Simulation summary

Compound; System; Functional; Remark; log10 of the net rate per site in s⁻¹ at 150 °C, for this reaction in the absence of competing ones; log10 of the net rate per site in s⁻¹ at 250 °C, for this reaction in the absence of competing ones; log10 of the net rate per site in s⁻¹ at 350 °C, for this reaction in the absence of competing ones
non-crystalline SiO2 with 4.1 surface OH groups per square nanometer; "reaction [C7H18NO2Si]* + Ru(tmm)(CO)3 → [C7H18NO2Si]Ru(tmm)(CO)2* + CO (Ru(tmm)(CO)3 = tricarbonyl(trimethylenemethane)ruthenium) at a full inhibitor layer of (3-aminopropyl)triethoxysilane (bound by APTES + H* → SiC7H18NO2* + C2H6O; 1.4 per nm²), less one molecule per cell,, surface cell area 1.45 nm², p = 10 Pa"; transition-state theory on rev-vdW-DF2//r2SCAN+rVV10; "not checked against measurements; an unconfirmed saddle; one patch of a glass that a learned potential made; the slab has a lower form; with estimated vibrations"; -21.5; -17.7; -15.1